amorphous oxide of In and Zn in the atomic ratio 2:1, In atom (bonded to 5 O; to 6 O without the defect; 2.37 Å from the defect) at an O vacancy holding one H (charge -1; as H on metal; the missing O was bonded to 4 In; nearest metals In at 1.7 Å, In at 2.4 Å, In at 2.5 Å, In at 2.5 Å and Zn at 2.8 Å) by LAK on r2SCAN geometries (remark: such values missed their lab check, which had only other elements; a learned potential made the glass; it may ionize in a larger cell; metals trap two of the electrons, and in HSE06 such forms are almost never as stable as charge +1; includes a lasting rearrangement of the glass) => nuclear quadrupole interaction constant C_Q(¹¹⁵In) -66 MHz
amorphous In-Ga oxide (In:Ga = 3:1), In atom (bonded to 5 O; to 6 O without the defect; 2.52 Å from the defect) at an O vacancy (charge +2; the missing O was bonded to 3 In and 1 Ga; nearest metals In at 2.2 Å, Ga at 2.2 Å, In at 2.3 Å, In at 2.5 Å and In at 3.3 Å) by LAK on r2SCAN geometries (remark: such values missed their lab check, which had only other elements; a learned potential made the glass; the structure isn't a minimum in HSE06) => nuclear quadrupole interaction constant C_Q(¹¹⁵In) 328 MHz
amorphous phase of In-Ga-Zn-O with 3:2:1 cation stoichiometry, In atom (bonded to 6 O; to 5 O without the defect; 2.69 Å from the defect) at interstitial H (charge +1; as a hydroxyl; nearest metals Ga at 2.4 Å, Zn at 2.7 Å, In at 2.7 Å, Ga at 2.8 Å and In at 3.2 Å) by LAK on r2SCAN geometries (remark: such values missed their lab check, which had only other elements; a learned potential made the glass) => nuclear quadrupole interaction constant C_Q(¹¹⁵In) 286 MHz
amorphous oxide of In and Ga in the atomic ratio 2:1, In atom (bonded to 5 O at 2.10 to 2.28 Å), quenched, defect-free, sample ID 8 by HSE06 on r2SCAN geometries (remark: such values missed their lab check, which had only other elements; a learned potential made the glass; the sign means little, as η is near 1) => nuclear quadrupole interaction constant C_Q(¹¹⁵In) 159 MHz
amorphous phase of In-Ga-Zn-O with 4:1:1 cation stoichiometry, In atom (bonded to 4 O and 1 H; to 5 O without the defect; 1.83 Å from the defect) at an O vacancy with one H 2.9 Å away (charge -1; as H on metal; the missing O was bonded to 3 In and 1 Zn; the metals nearest to the vacant site are In at 1.9 Å, In at 2.1 Å, Zn at 2.2 Å, In at 2.2 Å and In at 3.6 Å) by LAK on r2SCAN geometries (remark: such values missed their lab check, which had only other elements; a learned potential made the glass; it may ionize in a larger cell; metals trap two of the electrons, and in HSE06 such forms are almost never as stable as charge +1) => nuclear quadrupole interaction constant C_Q(¹¹⁵In) -314 MHz
amorphous oxide of In and Zn in the atomic ratio 5:1, In atom (bonded to 6 O; to 7 O without the defect; 3.69 Å from the defect) at an O vacancy holding one H (charge +1; as H on metal; the missing O was bonded to 1 In and 2 Zn; nearest metals Zn at 1.8 Å, Zn at 1.9 Å, In at 2.0 Å, In at 3.2 Å and In at 3.7 Å) by LAK on r2SCAN geometries (remark: such values missed their lab check, which had only other elements; a learned potential made the glass; the sign means little, as η is near 1) => nuclear quadrupole interaction constant C_Q(¹¹⁵In) -242 MHz
amorphous phase of In-Ga-Zn-O with 3:1:1 cation stoichiometry, In atom (bonded to 5 O; 2.91 Å from the defect) at interstitial H (charge -1; as a hydroxyl; nearest metals Zn at 2.4 Å, In at 2.6 Å, Ga at 2.6 Å, In at 2.7 Å and In at 2.9 Å) by r²SCAN (remark: such values missed their lab check, which had only other elements; a learned potential made the glass; metals trap two of the electrons, and in HSE06 such forms are almost never as stable as charge +1; includes a lasting rearrangement of the glass) => nuclear quadrupole interaction constant C_Q(¹¹⁵In) 349 MHz, EFG asymmetry parameter η 0.17
amorphous phase of In-Ga-Zn-O with 10:1:1 cation stoichiometry, In atom (bonded to 5 O; 3.84 Å from the defect) at an O vacancy holding two H (charge +2; as one H on metal and a hydroxyl; the missing O was bonded to 2 In and 1 Ga; nearest metals Ga at 1.8 Å, In at 2.0 Å, In at 2.3 Å, In at 3.2 Å and In at 3.5 Å) by HSE06 on r2SCAN geometries (remark: such values missed their lab check, which had only other elements; a learned potential made the glass) => nuclear quadrupole interaction constant C_Q(¹¹⁵In) 236 MHz
a-In2O3, In atom (bonded to 6 O; 2.59 Å from the defect) at an O vacancy (charge +2; the missing O was bonded to 3 In; nearest metals In at 2.3 Å, In at 2.3 Å, In at 2.6 Å, In at 3.0 Å and In at 3.5 Å) by HSE06 on r2SCAN geometries (remark: such values missed their lab check, which had only other elements; a learned potential made the glass; includes a lasting rearrangement of the glass) => nuclear quadrupole interaction constant C_Q(¹¹⁵In) 217 MHz
a-InGaZnO4 (low density, 5.24 g/cc), In atom (bonded to 5 O; 3.89 Å from the defect) at an O vacancy (charge 0; the missing O was bonded to 2 Ga and 1 Zn; nearest metals Ga at 1.3 Å, Ga at 1.5 Å, Zn at 3.1 Å, Ga at 3.9 Å and In at 3.9 Å) by LAK on r2SCAN geometries (remark: such values missed their lab check, which had only other elements; a learned potential made the glass) => nuclear quadrupole interaction constant C_Q(¹¹⁵In) 128 MHz
amorphous oxide of In and Zn in the atomic ratio 1:1, In atom (bonded to 6 O; 2.93 Å from the defect) at interstitial H (charge -1; as H on metal; nearest metals Zn at 1.6 Å, Zn at 1.6 Å, In at 2.9 Å, In at 2.9 Å and In at 3.2 Å) by HSE06 on r2SCAN geometries (remark: such values missed their lab check, which had only other elements; a learned potential made the glass; usually not the lowest form at this charge; includes a lasting rearrangement of the glass; the sign means little, as η is near 1) => nuclear quadrupole interaction constant C_Q(¹¹⁵In) 209 MHz